Simulation summary

interstitial O at the asymmetric 53° grain boundary (12 -10 -2 3)/(-4 -6 10 13) in hcp Ru, site ranked 2 of 161 from the most stable by a learned potential, 0.77 solute atoms per nm² | PBEsol + Landauer transport (remark: the same calculation in r2SCAN missed its lab check on pure metals' clean boundaries) | solute contribution to the specific grain boundary resistance 0.013 fΩ m² | RA 0.800 fΩ m² | mean grain-boundary reflection probability for electrons from the (12 -10 -2 3) grain 52.2 % | mean grain-boundary reflection probability for electrons from the (-4 -6 10 13) grain 59.4 % | ballistic Landauer conductance per unit area 0.6973 ×10¹⁵ S/m²
Ta at a symmetric tilt GB (Σ11, GB plane (113), rotation axis [11̄0]) in Mo (bcc), replacing Mo, 1.01 solute atoms per nm² | PBEsol + Landauer transport (remark: the same calculation in r2SCAN missed its lab check on pure metals' clean boundaries; may not be converged) | solute contribution to the specific grain boundary resistance -0.008 fΩ m² | RA 0.808 fΩ m² | 1 − T̄ (T̄ = mean electron transmission probability) 50.5 % | ballistic Landauer conductance per unit area 0.6242 ×10¹⁵ S/m²
Σ5 (310)[001] symmetric tilt GB in CsCl-type RuAl with P on Ru sites, solute concentration per unit boundary area: 1.18 nm⁻² | r2SCAN + Landauer transport (remark: this method missed its lab check on pure metals' clean boundaries; may not be converged) | solute contribution to the specific grain boundary resistance -0.030 fΩ m² | RA 2.37 fΩ m² | 1 − T̄ (T̄ = mean electron transmission probability) 75.6 % | ballistic Landauer conductance per unit area 0.3193 ×10¹⁵ S/m²
Zn at the Σ11 STGB (boundary plane (113), tilt axis [11̄0]) in fcc Ir, replacing Ir, 8.16 solute atoms per nm² | PBEsol + Landauer transport (remark: the same calculation in r2SCAN missed its lab check on pure metals' clean boundaries; may not be converged) | solute contribution to the specific grain boundary resistance 0.405 fΩ m² | RA 0.683 fΩ m² | 1 − T̄ (T̄ = mean electron transmission probability) 58.4 % | ballistic Landauer conductance per unit area 0.8542 ×10¹⁵ S/m²
O at the Σ7 (111) twist grain boundary in fcc Cu, interstitial, 0.86 solute atoms per nm² | LAK + Landauer transport (remark: the same calculation in r2SCAN missed its lab check on pure metals' clean boundaries; the solute changed the boundary's structure; may not be converged) | solute contribution to the specific grain boundary resistance 0.077 fΩ m² | RA 0.182 fΩ m² | 1 − T̄ (T̄ = mean electron transmission probability) 16.8 % | ballistic Landauer conductance per unit area 0.9274 ×10¹⁵ S/m²
S substituting for Si at the Σ3 (112)[1-10] symmetric tilt grain boundary in fluorite CoSi2, solute concentration per unit boundary area: 2.89 nm⁻² | LAK + Landauer transport (remark: the same calculation in r2SCAN missed its lab check on pure metals' clean boundaries; the solute changed the boundary's structure; may not be converged) | solute contribution to the specific grain boundary resistance -0.39 fΩ m² | RA 1.42 fΩ m² | 1 − T̄ (T̄ = mean electron transmission probability) 53.3 % | ballistic Landauer conductance per unit area 0.3767 ×10¹⁵ S/m²
S substituting for Ni at the Σ5 (310)[001] symmetric tilt grain boundary in CsCl-type NiAl, 3.86 solute atoms per nm² | LAK + Landauer transport (remark: the same calculation in r2SCAN missed its lab check on pure metals' clean boundaries; may not be converged) | solute contribution to the specific grain boundary resistance 0.778 fΩ m² | RA 1.37 fΩ m² | 1 − T̄ (T̄ = mean electron transmission probability) 57.8 % | ballistic Landauer conductance per unit area 0.4210 ×10¹⁵ S/m²
P substituting for Sc at the Σ3 (112)[1-10] symmetric tilt grain boundary in L12 Al3Sc, solute concentration per unit boundary area: 1.22 nm⁻² | PBEsol + Landauer transport (remark: the same calculation in r2SCAN missed its lab check on pure metals' clean boundaries; may not be converged) | solute contribution to the specific grain boundary resistance 0 fΩ m² | RA 1.74 fΩ m² | 1 − T̄ (T̄ = mean electron transmission probability) 49.5 % | ballistic Landauer conductance per unit area 0.2851 ×10¹⁵ S/m²